DFT results

HSE06 run on missing aluminum atom near the interface of Al0.5Ga0.5N coherently grown on GaN(0001), 6.0 Å inside Al0.5Ga0.5N, measured from interface 2 with the N-polar (000-1) face of GaN, bonded to 4 N (remark: one site in one model) finished: net spin moment (charge state -1) = 2 μB, shortest distance across the vacancy, N-N (charge state -1) = 3.43 Å, largest Hirshfeld spin of one atom, on N (charge state -1) = 0.73 μB
HSE06 run on nitrogen vacancy near the Si3N4/GaN(1-100) interface, layer: amorphous Si3N4, distance from interface 2: 1.3 Å, bonded atoms: 3 Si (remark: one site in one model; the defect moves or rebonds away from this site) finished: net spin moment (charge state +2) = 1 μB, shortest distance across the vacancy, Si-Si (charge state +2) = 3.25 Å, largest Hirshfeld spin of one atom, on Si (charge state +2) = 0.53 μB